slab of Pca2_1 Hf0.5Zr0.5O2(111) in contact on both sides with the (111) surface of short-circuited platinum electrodes, 6 cation planes thick, ordered alloy, fcc Pt strained to fit the film, abrupt single-domain model, polarization counted from cubic fluorite, with 1 O added for each outermost cation at its top interface, polarized away from the top interface, at the interface that the polarization points toward
functional: r2SCAN+rVV10
remark: not checked against measurements; an electrode reconstructed
number of contacts per unit area between film O and electrode Pt atoms: 6.6 per nm²
length of the shortest contact between oxygen in the film and platinum in the electrode: 2.06 Å
average O(film)–Pt(electrode) contact distance: 2.11 Å
number of contacts per unit area between film Hf and electrode Pt atoms: 13.3 per nm²
length of the shortest contact between hafnium in the film and platinum in the electrode: 2.85 Å
average Hf(film)–Pt(electrode) contact distance: 3.27 Å